Relaxed structures from a DFT study of the reaction O-H* + SiH2Cl2 → O-SiH2Cl* + HCl (first ligand exchange) on hydroxylated α-Al2O3(0001), with 5.1 terminal OH and 5.1 bridging OH per nm²

They can include metastable forms, forms that only their symmetry keeps from distorting, and reference structures, such as a clean host or a free molecule. Many lattices were held, and may come from another functional. Learned potentials proposed many of the starting structures, and made any amorphous part.

A slab (56 Al, 2 Cl, 30 H, 98 O and 1 Si atoms), relaxed in r2SCAN+rVV10 with the first 56 atoms held:
187
Lattice="12.5758 0 0 -6.2879 10.891 0 0 0 27.5" pbc="T T F"
H 12.078 0.426 6.001
H 7.579 1.984 6.002
H 3.086 3.545 6.004
H -1.402 5.098 6.001
H 6.686 6.653 6.001
H 2.189 8.203 6
H -2.3 9.76 6
O 7.993 1.37 6.608
O 3.509 2.935 6.608
O -0.982 4.489 6.608
O 7.103 6.042 6.608
O 2.608 7.594 6.608
O -1.886 9.149 6.608
O 6.199 10.703 6.608
H 1.772 1.181 8.071
H 9.855 2.739 8.071
H 5.36 4.297 8.069
H 0.868 5.855 8.068
H -3.622 7.409 8.068
H 4.464 8.963 8.068
H -0.028 10.52 8.068
Al 7.934 1.521 8.303
Al 3.443 3.078 8.302
Al -1.048 4.634 8.303
Al 7.036 6.189 8.303
Al 2.545 7.744 8.302
Al -1.947 9.3 8.302
Al 6.138 10.856 8.303
O 1.209 1.086 8.858
O 9.294 2.642 8.858
O 4.803 4.198 8.859
O 0.311 5.755 8.858
O -4.18 7.31 8.858
O 3.904 8.866 8.857
O -0.588 10.422 8.856
O 10.981 0.625 9.012
O 3.784 1.529 9.038
O 6.489 2.181 9.012
O -0.707 3.085 9.038
O 1.997 3.737 9.012
O 7.378 4.64 9.038
O -2.493 5.293 9.012
O 2.887 6.196 9.038
O 5.591 6.848 9.012
O -1.605 7.752 9.038
O 1.1 8.405 9.012
O 6.479 9.307 9.038
O -3.392 9.96 9.012
O 1.988 10.864 9.038
Al 5.336 1.127 9.858
Al 0.844 2.683 9.858
Al 8.929 4.239 9.858
Al 4.438 5.794 9.858
Al -0.054 7.351 9.858
Al -4.545 8.906 9.858
Al 3.54 10.462 9.858
Al 2.731 0.52 10.201
Al 10.816 2.077 10.2
Al 6.325 3.632 10.2
Al 1.833 5.188 10.2
Al -2.658 6.744 10.2
Al 5.426 8.3 10.2
Al 0.935 9.856 10.2
O 4.304 0.08 11.096
O 6.744 0.549 11.126
O 9.607 0.964 11.139
O -0.187 1.636 11.096
O 2.253 2.104 11.126
O 5.116 2.519 11.14
O 7.897 3.192 11.096
O 10.337 3.66 11.126
O 0.625 4.076 11.139
O 3.406 4.748 11.097
O 5.846 5.216 11.126
O 8.709 5.632 11.139
O -1.085 6.304 11.096
O 1.354 6.772 11.126
O 4.218 7.187 11.139
O 6.999 7.86 11.097
O -3.137 8.328 11.126
O -0.274 8.743 11.139
O 2.508 9.415 11.096
O 4.947 9.883 11.126
O -4.766 10.298 11.14
Al 12.559 0.005 11.952
Al 8.068 1.56 11.953
Al 3.577 3.116 11.953
Al -0.915 4.672 11.952
Al 7.17 6.228 11.953
Al 2.678 7.784 11.952
Al -1.813 9.34 11.952
Al 5.404 1.032 12.457
Al 0.913 2.587 12.456
Al 8.996 4.144 12.457
Al 4.505 5.699 12.457
Al 0.014 7.255 12.456
Al -4.478 8.811 12.457
Al 3.606 10.367 12.456
O 8.356 0.072 13.27
O 11.219 0.487 13.282
O 1.084 0.956 13.315
O 3.864 1.628 13.272
O 6.728 2.045 13.284
O 9.168 2.512 13.314
O -0.626 3.184 13.269
O 2.237 3.6 13.284
O 4.677 4.068 13.316
O 7.457 4.74 13.271
O -2.254 5.156 13.284
O 0.186 5.624 13.316
O 2.966 6.295 13.271
O 5.829 6.711 13.285
O 8.269 7.18 13.315
O -1.525 7.851 13.271
O 1.338 8.267 13.283
O 3.778 8.735 13.315
O 6.558 9.407 13.273
O -3.153 9.823 13.284
O -0.713 10.291 13.314
Al 2.656 0.515 14.217
Al 10.742 2.071 14.211
Al 6.249 3.627 14.217
Al 1.759 5.183 14.213
Al -2.734 6.74 14.214
Al 5.35 8.295 14.215
Al 0.86 9.85 14.214
Al 8.136 1.467 14.547
Al 3.644 3.022 14.548
Al -0.845 4.579 14.547
Al 7.237 6.134 14.547
Al 2.745 7.689 14.546
Al -1.746 9.246 14.546
Al 6.338 10.8 14.547
O 6.984 0.413 15.399
O 9.686 1.061 15.373
O 2.491 1.97 15.404
O 5.194 2.616 15.375
O -1.997 3.523 15.395
O 0.705 4.172 15.375
O 6.085 5.081 15.402
O 8.788 5.728 15.372
O 1.592 6.636 15.4
O 4.296 7.284 15.375
O -2.897 8.192 15.4
O -0.196 8.84 15.371
O 5.184 9.749 15.404
O -4.688 10.395 15.374
O -0.319 1.505 15.544
O 2.376 9.283 15.55
O 7.77 3.061 15.554
O 3.277 4.618 15.551
O -1.212 6.171 15.561
O 6.869 7.728 15.553
O -2.112 10.841 15.553
Al 5.538 1.068 16.11
Al 1.039 2.621 16.108
Al 9.133 4.179 16.103
Al 4.636 5.736 16.11
Al 0.147 7.295 16.111
Al -4.345 8.847 16.11
Al 3.733 10.403 16.109
H 11.701 1.408 16.337
H 7.218 2.959 16.35
H 2.717 4.52 16.341
H -1.773 6.068 16.35
H 6.316 7.627 16.347
H 1.824 9.178 16.346
H -2.663 10.734 16.349
O 5.478 1.195 17.808
O 0.935 2.739 17.805
O 9.083 4.323 17.796
O 4.563 5.866 17.806
O 0.098 7.466 17.805
O -4.418 8.968 17.806
O 3.632 10.542 17.804
H 5.942 0.594 18.392
H 1.368 2.136 18.409
H 9.509 3.726 18.412
H 4.995 5.248 18.4
H 0.501 6.853 18.419
H -3.94 8.384 18.398
H 4.029 9.925 18.419
H 6.401 7.312 19.685
Cl 6.632 4.485 20.158
Cl -3.409 6.705 20.17
Si 7.178 6.416 20.554
H 6.961 6.657 21.99

A slab (56 Al, 2 Cl, 30 H, 98 O and 1 Si atoms), relaxed in r2SCAN+rVV10 with the first 56 atoms held:
187
Lattice="12.5758 0 0 -6.2879 10.891 0 0 0 27.5" pbc="T T F"
H 12.078 0.426 6
H 7.579 1.984 6.002
H 3.086 3.545 6.004
H -1.402 5.098 6.001
H 6.686 6.653 6.001
H 2.189 8.203 6
H -2.3 9.76 6
O 7.993 1.371 6.608
O 3.509 2.935 6.607
O -0.982 4.489 6.608
O 7.103 6.043 6.608
O 2.608 7.594 6.608
O -1.886 9.149 6.608
O 6.199 10.703 6.608
H 1.772 1.181 8.071
H 9.855 2.739 8.071
H 5.36 4.297 8.069
H 0.868 5.855 8.068
H -3.622 7.409 8.069
H 4.464 8.963 8.069
H -0.028 10.52 8.068
Al 7.934 1.521 8.303
Al 3.443 3.078 8.303
Al -1.048 4.633 8.303
Al 7.036 6.189 8.303
Al 2.545 7.744 8.303
Al -1.947 9.3 8.302
Al 6.138 10.855 8.303
O 1.209 1.086 8.858
O 9.293 2.642 8.858
O 4.803 4.198 8.859
O 0.311 5.755 8.858
O -4.18 7.31 8.858
O 3.904 8.866 8.857
O -0.588 10.422 8.857
O 10.981 0.625 9.012
O 3.784 1.529 9.037
O 6.489 2.181 9.012
O -0.707 3.085 9.038
O 1.997 3.737 9.011
O 7.378 4.64 9.038
O -2.493 5.293 9.012
O 2.887 6.196 9.038
O 5.591 6.848 9.012
O -1.605 7.752 9.038
O 1.1 8.405 9.012
O 6.479 9.307 9.038
O -3.392 9.96 9.012
O 1.988 10.864 9.038
Al 5.336 1.127 9.858
Al 0.844 2.683 9.858
Al 8.929 4.239 9.858
Al 4.438 5.794 9.858
Al -0.054 7.351 9.858
Al -4.545 8.906 9.858
Al 3.539 10.462 9.858
Al 2.73 0.521 10.2
Al 10.817 2.077 10.202
Al 6.323 3.632 10.201
Al 1.834 5.188 10.201
Al -2.656 6.744 10.201
Al 5.426 8.3 10.2
Al 0.935 9.856 10.2
O 4.303 0.082 11.091
O 6.744 0.551 11.124
O 9.605 0.967 11.142
O -0.187 1.637 11.094
O 2.253 2.104 11.124
O 5.117 2.52 11.14
O 7.899 3.194 11.098
O 10.339 3.664 11.134
O 0.627 4.075 11.139
O 3.41 4.746 11.095
O 5.849 5.213 11.129
O 8.712 5.629 11.145
O -1.087 6.301 11.1
O 1.353 6.772 11.126
O 4.22 7.187 11.137
O 7.001 7.857 11.097
O -3.14 8.324 11.122
O -0.275 8.742 11.136
O 2.508 9.416 11.095
O 4.945 9.884 11.122
O -4.767 10.297 11.135
Al 12.56 0.004 11.948
Al -1.815 9.341 11.945
Al 8.065 1.561 11.952
Al 3.577 3.114 11.957
Al -0.907 4.671 11.961
Al 7.171 6.228 11.954
Al 2.68 7.783 11.954
Al 5.4 1.031 12.456
Al 0.917 2.585 12.457
Al 9.001 4.147 12.454
Al 4.506 5.698 12.455
Al 0.015 7.26 12.46
Al -4.48 8.808 12.456
Al 3.602 10.364 12.455
O 8.352 0.07 13.277
O 11.216 0.486 13.274
O 1.083 0.953 13.308
O 3.865 1.632 13.27
O 6.729 2.047 13.285
O 9.169 2.523 13.329
O -0.621 3.189 13.271
O 2.241 3.6 13.282
O 4.677 4.067 13.319
O 7.468 4.738 13.287
O -2.258 5.158 13.319
O 0.186 5.623 13.316
O 2.97 6.297 13.26
O 5.834 6.709 13.281
O 8.272 7.172 13.325
O -1.533 7.846 13.264
O 1.341 8.274 13.283
O 3.777 8.736 13.311
O 6.553 9.402 13.265
O -3.158 9.819 13.269
O -0.715 10.292 13.299
Al 2.657 0.511 14.222
Al 10.756 2.057 14.205
Al 6.239 3.627 14.212
Al 1.772 5.183 14.209
Al -2.728 6.753 14.227
Al 5.347 8.296 14.215
Al 0.847 9.85 14.227
Al 8.122 1.457 14.544
Al 7.225 6.144 14.549
Al 2.751 7.694 14.548
Al -1.76 9.247 14.529
Al 6.335 10.795 14.54
Al 3.646 3.019 14.559
Al -0.816 4.595 14.561
O -0.218 8.842 15.339
O 6.97 0.421 15.41
O 9.674 1.071 15.369
O 2.49 1.968 15.399
O 5.202 2.606 15.388
O -1.957 3.513 15.402
O 0.723 4.163 15.377
O 6.086 5.077 15.399
O 8.782 5.732 15.42
O 1.596 6.628 15.37
O 4.301 7.279 15.361
O -2.909 8.194 15.397
O 5.17 9.751 15.391
O -4.7 10.392 15.36
O -0.324 1.495 15.531
O -2.143 10.833 15.495
O 7.756 3.058 15.571
O 3.286 4.619 15.558
O -1.18 6.185 15.618
O 6.868 7.729 15.556
O 2.379 9.265 15.599
Al 9.14 4.142 15.956
Al 5.5 1.036 16.118
Al 1.039 2.607 16.112
Al 4.641 5.743 16.121
Al 0.193 7.332 16.116
Al -4.352 8.861 16.119
Al 3.729 10.413 16.116
H 2.706 4.544 16.337
H -2.618 10.73 16.343
H 11.741 1.362 16.351
H 7.163 3.038 16.358
H -1.737 6.12 16.425
H 6.319 7.626 16.355
H 1.868 9.074 16.415
O 0.594 7.631 17.744
O 5.133 0.737 17.753
O 0.887 2.664 17.802
O 9.207 3.983 17.773
O 4.615 5.924 17.809
O -4.464 9.004 17.808
O 3.744 10.696 17.796
H 9.043 3.068 18.067
H 7.406 6.022 18.177
H 0.065 8.171 18.333
H 1.305 2.049 18.404
H 5.004 5.255 18.38
H -3.937 8.45 18.388
H 4.086 10.083 18.448
H 5.428 1.268 18.493
Cl -2.502 6.473 18.616
Cl 6.655 3.449 18.676
Si 8.36 5.11 18.811
H 8.497 4.855 20.244

A slab (56 Al, 2 Cl, 30 H, 98 O and 1 Si atoms), relaxed in r2SCAN+rVV10 with the first 56 atoms held:
187
Lattice="12.5758 0 0 -6.2879 10.891 0 0 0 27.5" pbc="T T F"
H 12.078 0.426 6
H 7.579 1.984 6.002
H 3.086 3.545 6.004
H -1.402 5.098 6.001
H 6.686 6.653 6.001
H 2.189 8.203 6
H -2.3 9.76 6
O 7.993 1.371 6.608
O 3.509 2.935 6.607
O -0.982 4.489 6.608
O 7.103 6.043 6.608
O 2.608 7.594 6.608
O -1.886 9.149 6.608
O 6.199 10.703 6.608
H 1.772 1.181 8.071
H 9.855 2.739 8.071
H 5.36 4.297 8.069
H 0.868 5.855 8.068
H -3.622 7.409 8.069
H 4.464 8.963 8.069
H -0.028 10.52 8.068
Al 7.934 1.521 8.303
Al 3.443 3.078 8.303
Al -1.048 4.633 8.303
Al 7.036 6.189 8.303
Al 2.545 7.744 8.303
Al -1.947 9.3 8.302
Al 6.138 10.855 8.303
O 1.209 1.086 8.858
O 9.293 2.642 8.858
O 4.803 4.198 8.859
O 0.311 5.755 8.858
O -4.18 7.31 8.858
O 3.904 8.866 8.857
O -0.588 10.422 8.857
O 10.981 0.625 9.012
O 3.784 1.529 9.037
O 6.489 2.181 9.012
O -0.707 3.085 9.038
O 1.997 3.737 9.011
O 7.378 4.64 9.038
O -2.493 5.293 9.012
O 2.887 6.196 9.038
O 5.591 6.848 9.012
O -1.605 7.752 9.038
O 1.1 8.405 9.012
O 6.479 9.307 9.038
O -3.392 9.96 9.012
O 1.988 10.864 9.038
Al 5.336 1.127 9.858
Al 0.844 2.683 9.858
Al 8.929 4.239 9.858
Al 4.438 5.794 9.858
Al -0.054 7.351 9.858
Al -4.545 8.906 9.858
Al 3.539 10.462 9.858
Al 2.732 0.521 10.2
Al 10.816 2.077 10.2
Al 6.324 3.632 10.2
Al 1.833 5.188 10.201
Al -2.657 6.744 10.203
Al 5.427 8.299 10.201
Al 0.935 9.855 10.201
O 4.305 0.08 11.094
O 6.743 0.548 11.122
O 9.606 0.965 11.137
O -0.188 1.638 11.093
O 2.252 2.106 11.122
O 5.116 2.519 11.138
O 7.899 3.194 11.096
O 10.338 3.663 11.13
O 0.624 4.076 11.139
O 3.407 4.748 11.094
O 5.848 5.215 11.127
O 8.711 5.63 11.144
O -1.087 6.303 11.101
O 1.353 6.771 11.127
O 4.219 7.187 11.138
O 7.003 7.857 11.097
O -3.137 8.326 11.128
O -0.275 8.742 11.141
O 2.509 9.414 11.095
O 4.947 9.883 11.122
O -4.764 10.298 11.136
Al 12.561 0.005 11.945
Al 8.066 1.56 11.945
Al 3.576 3.117 11.951
Al -0.912 4.673 11.96
Al 7.171 6.227 11.956
Al 2.678 7.781 11.955
Al -1.813 9.34 11.956
Al 5.402 1.03 12.455
Al 0.912 2.59 12.454
Al 8.999 4.145 12.457
Al 4.506 5.699 12.455
Al 0.013 7.256 12.462
Al -4.474 8.807 12.459
Al 3.607 10.364 12.453
O 8.355 0.067 13.264
O 11.22 0.486 13.275
O 1.083 0.958 13.302
O 3.862 1.628 13.268
O 6.73 2.043 13.275
O 9.171 2.516 13.319
O -0.627 3.187 13.273
O 2.237 3.6 13.281
O 4.676 4.067 13.309
O 7.463 4.738 13.282
O -2.257 5.157 13.307
O 0.185 5.624 13.319
O 2.97 6.297 13.268
O 5.835 6.711 13.28
O 8.273 7.174 13.329
O -1.529 7.849 13.279
O 1.341 8.269 13.285
O 3.779 8.734 13.312
O 6.558 9.405 13.259
O -3.151 9.822 13.281
O -0.717 10.291 13.311
Al 2.654 0.52 14.206
Al 10.751 2.061 14.211
Al 6.241 3.626 14.209
Al 1.765 5.18 14.22
Al -2.731 6.745 14.234
Al 5.353 8.295 14.203
Al 0.854 9.846 14.214
Al 8.133 1.453 14.531
Al 3.642 3.022 14.548
Al -6.234 10.798 14.534
Al -0.838 4.589 14.557
Al 7.232 6.137 14.555
Al 2.757 7.689 14.552
Al -1.753 9.248 14.554
O -4.682 10.401 15.342
O 6.981 0.408 15.387
O 9.68 1.061 15.363
O 2.489 1.971 15.402
O 5.194 2.609 15.363
O -1.979 3.516 15.411
O 0.705 4.168 15.376
O 6.077 5.083 15.4
O 8.786 5.711 15.408
O 1.598 6.632 15.385
O 4.314 7.279 15.37
O -2.912 8.197 15.415
O -0.2 8.84 15.364
O 5.187 9.745 15.387
O -0.32 1.494 15.534
O 7.747 3.047 15.543
O 3.273 4.615 15.54
O -1.204 6.184 15.593
O 6.881 7.731 15.558
O 2.391 9.275 15.581
O -2.113 10.841 15.565
Al 9.12 4.13 16.039
Al 5.54 1.065 16.111
Al 1.035 2.616 16.108
Al 4.626 5.727 16.124
Al 0.173 7.309 16.115
Al -4.356 8.876 16.126
Al 3.749 10.411 16.11
H 7.191 2.925 16.335
H 6.288 7.673 16.326
H 11.744 1.359 16.351
H 2.754 4.503 16.358
H -1.772 6.125 16.388
H 1.847 9.141 16.38
H -2.677 10.744 16.353
H 7.274 5.3 17.734
O 5.542 1.247 17.8
O 0.861 2.712 17.798
O 9.098 3.944 17.8
O 4.368 5.674 17.795
O 0.287 7.574 17.792
O -4.513 9.182 17.783
O 3.76 10.634 17.798
H 9.816 3.457 18.222
H 5.942 0.628 18.411
H 1.307 2.144 18.427
H 0.707 6.965 18.401
H 4.212 10.059 18.416
H 4.947 5.885 18.529
H -4.387 8.576 18.516
Cl -2.673 6.518 18.672
Si 8.188 5.331 18.891
Cl 6.958 6.805 19.91
H 8.249 4.379 20.006

A slab (56 Al, 2 Cl, 30 H, 98 O and 1 Si atoms), relaxed in r2SCAN+rVV10 with the first 56 atoms held:
187
Lattice="12.5758 0 0 -6.2879 10.891 0 0 0 27.5" pbc="T T F"
H 12.078 0.426 6
H 7.579 1.984 6.002
H 3.086 3.545 6.004
H -1.402 5.098 6.001
H 6.686 6.653 6.001
H 2.189 8.203 6
H -2.3 9.76 6
O 7.993 1.371 6.608
O 3.509 2.935 6.607
O -0.982 4.489 6.608
O 7.103 6.043 6.608
O 2.608 7.594 6.608
O -1.886 9.149 6.608
O 6.199 10.703 6.608
H 1.772 1.181 8.071
H 9.855 2.739 8.071
H 5.36 4.297 8.069
H 0.868 5.855 8.068
H -3.622 7.409 8.069
H 4.464 8.963 8.069
H -0.028 10.52 8.068
Al 7.934 1.521 8.303
Al 3.443 3.078 8.303
Al -1.048 4.633 8.303
Al 7.036 6.189 8.303
Al 2.545 7.744 8.303
Al -1.947 9.3 8.302
Al 6.138 10.855 8.303
O 1.209 1.086 8.858
O 9.293 2.642 8.858
O 4.803 4.198 8.859
O 0.311 5.755 8.858
O -4.18 7.31 8.858
O 3.904 8.866 8.857
O -0.588 10.422 8.857
O 10.981 0.625 9.012
O 3.784 1.529 9.037
O 6.489 2.181 9.012
O -0.707 3.085 9.038
O 1.997 3.737 9.011
O 7.378 4.64 9.038
O -2.493 5.293 9.012
O 2.887 6.196 9.038
O 5.591 6.848 9.012
O -1.605 7.752 9.038
O 1.1 8.405 9.012
O 6.479 9.307 9.038
O -3.392 9.96 9.012
O 1.988 10.864 9.038
Al 5.336 1.127 9.858
Al 0.844 2.683 9.858
Al 8.929 4.239 9.858
Al 4.438 5.794 9.858
Al -0.054 7.351 9.858
Al -4.545 8.906 9.858
Al 3.539 10.462 9.858
Al 2.732 0.52 10.201
Al 10.816 2.077 10.199
Al 6.324 3.633 10.201
Al 1.833 5.188 10.2
Al -2.658 6.744 10.202
Al 5.428 8.299 10.201
Al 0.935 9.855 10.2
O 4.305 0.08 11.096
O 6.743 0.549 11.124
O 9.606 0.965 11.137
O -0.188 1.637 11.091
O 2.253 2.105 11.122
O 5.115 2.52 11.139
O 7.897 3.194 11.098
O 10.336 3.66 11.126
O 0.624 4.074 11.137
O 3.408 4.749 11.094
O 5.849 5.218 11.132
O 8.709 5.63 11.144
O -1.085 6.302 11.097
O 1.355 6.772 11.125
O 4.22 7.187 11.142
O 7.002 7.857 11.099
O -3.137 8.326 11.129
O -0.273 8.743 11.138
O 2.509 9.414 11.095
O 4.946 9.883 11.121
O -4.764 10.297 11.137
Al 12.559 0.005 11.943
Al 8.067 1.561 11.948
Al 3.575 3.118 11.95
Al -0.914 4.671 11.952
Al 7.173 6.229 11.963
Al 2.678 7.782 11.955
Al -1.811 9.338 11.956
Al 5.401 1.031 12.457
Al 0.912 2.588 12.452
Al 8.997 4.144 12.456
Al 4.507 5.703 12.458
Al 0.016 7.253 12.458
Al -4.474 8.809 12.462
Al 3.605 10.364 12.452
O 8.353 0.07 13.264
O 11.216 0.484 13.273
O 1.081 0.957 13.298
O 3.863 1.626 13.272
O 6.729 2.047 13.282
O 9.168 2.515 13.32
O -0.628 3.182 13.269
O 2.237 3.599 13.28
O 4.675 4.071 13.312
O 7.463 4.741 13.287
O -2.257 5.152 13.291
O 0.191 5.617 13.309
O 2.97 6.298 13.271
O 5.836 6.714 13.297
O 8.274 7.175 13.331
O -1.522 7.852 13.268
O 1.341 8.268 13.282
O 3.777 8.736 13.314
O 6.553 9.4 13.261
O -3.148 9.824 13.285
O -0.714 10.292 13.314
Al 2.65 0.517 14.211
Al 10.746 2.061 14.213
Al 6.24 3.633 14.209
Al 1.764 5.183 14.219
Al -2.719 6.738 14.224
Al 5.347 8.3 14.213
Al 0.857 9.846 14.211
Al 8.128 1.456 14.536
Al 3.638 3.022 14.545
Al -0.834 4.576 14.545
Al 6.335 10.798 14.527
Al 7.24 6.145 14.57
Al 2.751 7.69 14.553
Al -1.743 9.246 14.553
O -4.696 10.397 15.331
O 6.975 0.407 15.389
O 9.676 1.063 15.365
O 2.491 1.969 15.4
O 5.192 2.615 15.363
O -1.988 3.52 15.405
O 0.708 4.161 15.38
O 6.086 5.081 15.411
O 8.79 5.714 15.408
O 1.595 6.639 15.396
O 4.309 7.284 15.375
O -2.895 8.183 15.397
O -0.189 8.835 15.367
O 5.184 9.749 15.394
O -0.33 1.497 15.516
O 3.27 4.621 15.534
O -1.202 6.175 15.522
O 7.757 3.042 15.574
O 6.909 7.737 15.615
O 2.39 9.283 15.569
O -2.11 10.824 15.598
Al 5.534 1.07 16.11
Al 1.033 2.603 16.107
Al 9.121 4.144 16.056
Al 4.629 5.732 16.114
Al 0.152 7.29 16.118
Al -4.312 8.893 16.127
Al 3.744 10.415 16.11
H 11.751 1.369 16.346
H 7.172 2.933 16.346
H 2.717 4.546 16.332
H -1.737 6.073 16.339
H 6.326 7.624 16.385
H 1.83 9.169 16.357
H -2.657 10.678 16.397
H -2.335 6.183 17.743
O 5.592 1.324 17.794
O 0.835 2.604 17.795
O 9.124 4.111 17.825
O 4.469 5.836 17.799
O 0.213 7.306 17.807
O -4.137 9.346 17.755
O 3.716 10.639 17.798
H 9.426 3.314 18.277
H 5.963 0.71 18.428
H 1.28 2 18.39
H 4.857 5.233 18.433
H -0.425 7.629 18.446
H 4.125 10.049 18.432
H -3.76 8.827 18.472
Cl 7.469 6.211 18.826
Si -3.094 5.769 18.938
H -2.657 4.816 19.964
Cl -2.446 7.547 20.002

A slab (56 Al, 2 Cl, 30 H, 98 O and 1 Si atoms), relaxed in r2SCAN+rVV10 with the first 56 atoms held:
187
Lattice="12.5758 0 0 -6.2879 10.891 0 0 0 27.5" pbc="T T F"
H 12.078 0.426 6.001
H 7.579 1.984 6.002
H 3.086 3.545 6.004
H -1.402 5.098 6.001
H 6.686 6.653 6.001
H 2.189 8.203 6
H -2.3 9.76 6
O 7.993 1.37 6.608
O 3.509 2.935 6.608
O -0.982 4.489 6.608
O 7.103 6.042 6.608
O 2.608 7.594 6.608
O -1.886 9.149 6.608
O 6.199 10.703 6.608
H 1.772 1.181 8.071
H 9.855 2.739 8.071
H 5.36 4.297 8.069
H 0.868 5.855 8.068
H -3.622 7.409 8.068
H 4.464 8.963 8.068
H -0.028 10.52 8.068
Al 7.934 1.521 8.303
Al 3.443 3.078 8.302
Al -1.048 4.634 8.303
Al 7.036 6.189 8.303
Al 2.545 7.744 8.302
Al -1.947 9.3 8.302
Al 6.138 10.856 8.303
O 1.209 1.086 8.858
O 9.294 2.642 8.858
O 4.803 4.198 8.859
O 0.311 5.755 8.858
O -4.18 7.31 8.858
O 3.904 8.866 8.857
O -0.588 10.422 8.856
O 10.981 0.625 9.012
O 3.784 1.529 9.038
O 6.489 2.181 9.012
O -0.707 3.085 9.038
O 1.997 3.737 9.012
O 7.378 4.64 9.038
O -2.493 5.293 9.012
O 2.887 6.196 9.038
O 5.591 6.848 9.012
O -1.605 7.752 9.038
O 1.1 8.405 9.012
O 6.479 9.307 9.038
O -3.392 9.96 9.012
O 1.988 10.864 9.038
Al 5.336 1.127 9.858
Al 0.844 2.683 9.858
Al 8.929 4.239 9.858
Al 4.438 5.794 9.858
Al -0.054 7.351 9.858
Al -4.545 8.906 9.858
Al 3.54 10.462 9.858
Al 2.732 0.52 10.202
Al 10.815 2.077 10.2
Al 6.325 3.632 10.202
Al 1.833 5.188 10.2
Al -2.658 6.744 10.201
Al 5.426 8.299 10.2
Al 0.935 9.856 10.201
O 4.306 0.08 11.096
O 6.745 0.549 11.127
O 9.607 0.964 11.139
O -0.187 1.637 11.095
O 2.253 2.104 11.125
O 5.117 2.519 11.14
O 7.898 3.192 11.098
O 10.336 3.659 11.126
O 0.625 4.075 11.138
O 3.407 4.748 11.096
O 5.847 5.217 11.127
O 8.709 5.631 11.139
O -1.084 6.303 11.096
O 1.355 6.771 11.124
O 4.218 7.187 11.139
O 6.999 7.86 11.097
O -3.138 8.328 11.125
O -0.274 8.743 11.137
O 2.509 9.416 11.096
O 4.947 9.883 11.124
O -4.766 10.298 11.139
Al 12.558 0.005 11.95
Al 8.069 1.56 11.955
Al 3.578 3.116 11.952
Al -0.914 4.671 11.953
Al 7.171 6.23 11.955
Al 2.678 7.783 11.951
Al -1.812 9.339 11.953
Al 5.405 1.03 12.459
Al 0.914 2.587 12.455
Al 8.996 4.144 12.457
Al 4.508 5.699 12.457
Al 0.015 7.254 12.456
Al -4.478 8.812 12.458
Al 3.606 10.365 12.455
O 8.36 0.072 13.276
O 11.217 0.488 13.279
O 1.085 0.956 13.311
O 3.865 1.627 13.274
O 6.73 2.044 13.286
O 9.17 2.511 13.318
O -0.625 3.187 13.268
O 2.238 3.598 13.283
O 4.679 4.068 13.316
O 7.457 4.74 13.274
O -2.254 5.155 13.282
O 0.188 5.622 13.316
O 2.968 6.294 13.27
O 5.829 6.713 13.289
O 8.269 7.179 13.312
O -1.524 7.851 13.266
O 1.339 8.265 13.279
O 3.781 8.733 13.315
O 6.555 9.407 13.272
O -3.152 9.825 13.283
O -0.71 10.29 13.316
Al 2.656 0.515 14.218
Al 10.745 2.073 14.208
Al 6.252 3.628 14.218
Al 1.76 5.18 14.214
Al -2.732 6.738 14.211
Al 5.351 8.297 14.219
Al 0.862 9.846 14.22
Al 3.647 3.021 14.547
Al -0.844 4.579 14.548
Al 2.745 7.685 14.543
Al -1.742 9.245 14.545
Al 6.336 10.802 14.541
Al 8.138 1.467 14.551
Al 7.238 6.139 14.551
O 6.984 0.414 15.4
O 9.694 1.064 15.388
O 2.494 1.972 15.406
O 5.196 2.617 15.375
O -1.997 3.524 15.4
O 0.707 4.17 15.38
O 6.087 5.084 15.407
O 8.788 5.728 15.37
O 1.594 6.633 15.4
O 4.296 7.285 15.381
O -2.898 8.19 15.389
O -0.197 8.834 15.373
O 5.177 9.761 15.407
O -4.692 10.399 15.368
O -0.319 1.514 15.518
O 3.277 4.619 15.542
O -1.214 6.171 15.549
O 2.365 9.274 15.531
O 7.772 3.062 15.559
O 6.878 7.738 15.558
O -2.111 10.836 15.561
Al 5.537 1.068 16.112
Al 1.039 2.616 16.108
Al 9.133 4.184 16.11
Al 4.635 5.733 16.106
Al 0.146 7.288 16.112
Al -4.332 8.857 16.108
Al 3.71 10.389 16.104
H 11.7 1.434 16.309
H 2.72 4.526 16.334
H -1.766 6.072 16.346
H 6.312 7.66 16.35
H 7.219 2.955 16.354
H 1.847 9.169 16.35
H -2.655 10.72 16.362
H 5.491 8.402 17.748
O 5.485 1.227 17.805
O 0.867 2.672 17.802
O 9.068 4.326 17.804
O 4.521 5.818 17.811
O 0.054 7.407 17.806
O -4.323 9.063 17.796
O 3.43 10.236 17.779
H 5.87 0.596 18.415
H 1.281 2.052 18.403
H 9.555 3.791 18.429
H 4.97 5.199 18.391
H 0.495 6.821 18.42
H -3.969 8.436 18.428
H 3.763 10.767 18.502
Si 5.301 8.274 19.194
H 3.96 7.897 19.643
Cl 6.678 6.948 19.949
Cl 5.739 10.113 20.028
